r2SCAN on HSE06 geometries predicts that a Zn substitutional on Al (ZnAl) in wurtzite aluminum nitride (charge +1, spin 1, about Cs symmetry, nucleus: Al with 4 N at 1.87 to 1.90 Å, 1.9 Å from the atom with the most spin, mean of 2 alike) (remark: the isotropic part lacks core polarization) has a ²⁷Al Fermi contact coupling A_iso of -11.4 MHz and a ²⁷Al dipolar hyperfine coupling b (A_∥ = a_iso + 2b) of 0.46 MHz.
HSE06 hybrid DFT gives La on Al's site next to La on Al's site in α-Al2O3 (R-3c) (charge -1, spin 1/2, about C1 symmetry, nucleus: Al with 6 O at 1.79 to 2.08 Å, 2.98 Å from the atom with the most spin) (remark: the isotropic part lacks core polarization) a ²⁷Al Fermi contact coupling A_iso of 23.4 MHz and a ²⁷Al dipolar hyperfine coupling b (A_∥ = a_iso + 2b) of 3.45 MHz.